First-principles data

| crystal | space group | case | functional | remark | result |
|---|---|---|---|---|---|
| Gd2ZrO5 | Cmcm | - | SevenNet-l3i5 (machine-learned potential) | - | formation enthalpy -3.43 eV/atom |
| monoclinic Au5Hf | C2/m | neutral missing Au atom (V_Au) (site 3 of 3), 36-atom simulation cell, Au-rich chemical potentials | BEEF-vdW | doubtful: it includes the strain energy of another functional's geometry | defect formation enthalpy ΔHf 0.68 eV |
| trigonal Hf3ScZn8 | P3m1 | neutral missing Hf atom (V_Hf) (next to 4 Hf and 12 Zn), 36-atom cell, chemical potentials of the pure elements | r2SCAN+SOC | doubtful: it includes the strain energy of another functional's geometry | defect formation enthalpy ΔHf 1.83 eV |
| orthorhombic Al3Au2Hf2IrZr | Amm2 | Na dopant on a Zr site (Na_Zr), on 1 of 4 sublattice sites | PBEsol | - | ΔE_sub 2.25 eV |
| orthorhombic ordered RbAgCd0.5Hg0.5Se2 | C222 | - | mTASK | - | effective mass of electrons 0.32 mₑ |
| tetragonal CHf2N4Ti3(110) | I4mm | d_slab = 4.4 Å | PBEsol | doubtful | density of states within about 0.2 eV of the Fermi energy 0.520 states/eV per atom |
| orthorhombic ordered Mg0.5Hg0.5Te(100) | Pmn21 | d_slab = 9.2 Å | SCAN+rVV10 | - | theoretical Eg 1.57 eV |
| Y2PdAs2 | P63mc | (11-20) surface, 8.5 Å film | PBEsol | - | ionization potential (IP) 3.84 eV |
| monoclinic BrFSn | P21/m | atomically thin sheet, number of layers: 1 | HSE06 | - | theoretical Eg 3.86 eV |
| monoclinic Al6As6BiIn2Sb | Cm | - | PET-MAD-S 1.6 (machine-learned potential) | - | average volume per atom 26.2 A^3/atom |
| rhombohedral Cr3MoNb2 | R-3m | - | optB88-vdW | doubtful: it includes the strain energy of another functional's geometry | formation enthalpy 0.03 eV/atom |
| zinc-blende MnSe | F-43m | - | HSE03 | - | magnetization M 2.50 μB/atom |
| BaCuMnSe3 | Cmcm | (110) surface, 11.4 Å film | optB88-vdW | doubtful: it includes the strain energy of another functional's geometry | surface formation energy 0.56 J m⁻² |
| orthorhombic ClCrS | Pmmn | atomically thin sheet, number of layers: 1 | r2SCAN+rVV10 | - | ionization potential (IP) 6.89 eV |
| tetragonal Ag3Bi4Pd8Y | I4/mmm | - | PET-MAD-S 1.6 (machine-learned potential) | doubtful: it relaxed to a cell whose proportions differ from the given one's by over 8% | average volume per atom 19.1 A^3/atom |
| Fe3Ge | Pm-3m | Ga substituting for Fe, 1 in 24 | HSE06 | - | density of states within about 0.4 eV of the Fermi energy 0.281 states/eV per atom; spin polarization around the Fermi energy -22.77 %; net spin magnetization integrated over the cell 65.42 μB; largest single-site spin moment (m_max) 3.033 μB |